Computed values

Calculations on Zr$_{8}$N$_{3}$O$_{2}$(110) surface (No. 12) (11.0 Å thick film) with PBEsol yield a calculated energy band gap of 0.0 eV. With PBEsol, we obtain for Sc$_{2}$NbVO$_{8}$ (No. 38) a calculated energy band gap of 3.2 eV.